First-principles data

β-Si3N4 (P63/m), vacancy of Si, net spin 1 μB at charge -1 and 0 μB at charge -2 by HISS (remark: such values missed their lab check) → vertical emission energy for radiative electron capture at charge state -1 3.29 eV, Franck-Condon photoionization energy for electron release from charge -2 5.40 eV, vertical emission energy for radiative capture of a hole by the defect in charge state -2 1.23 eV, vertical hole photoionization energy of the defect in charge state -1 3.34 eV
clean W(110) surface versus an a-SiO₂ surface with 4.1 OH groups per nm², initial uptake of HfCl4 after the inhibitor trimethoxy(phenyl)silane (100 Pa; a layer with a one-molecule gap in each cell wherever it stays), partial pressure of the precursor: 10 Pa by transition-state theory on rev-vdW-DF2//r2SCAN+rVV10 (no better than guessing on published processes) (remark: this method missed its lab check on sticking probabilities; first steps on ideal surfaces, not a film's selectivity; one patch of a glass that a learned potential made; the slab has a lower form; this approach missed its lab check on selectivity; uptake on W(110) may be too high) → log10 of the uptake selectivity for W(110) over SiO₂ (ratio of rates) at 150 °C 0.1, log10 of the uptake selectivity for W(110) over SiO₂ (ratio of rates) at 250 °C 0.4, log10 of the uptake selectivity for W(110) over SiO₂ (ratio of rates) at 350 °C 1.0
gaseous ClO2F, name: fluorodioxochlorine by binary-encounter-Bethe (BEB) theory on Hartree-Fock orbitals with an ωB97M-V threshold (remark: not checked against measurements) → σ_max (total electron-impact ionization) 5.69 Å², electron energy E_max at peak ionization cross section 110 eV
alpha-Al₂O₃, defect pair of an oxygen vacancy and hydrogen in an interstitial position (V_O–Hᵢ), charge -3, atom: O with 3 Al at 1.75 to 1.84 Å, 2.9 Å from the defect by PBEsol ΔSCF on r2SCAN geometries (remark: such values missed their lab check) → ΔBE(O 1s) vs. defect-free bulk -2.35 eV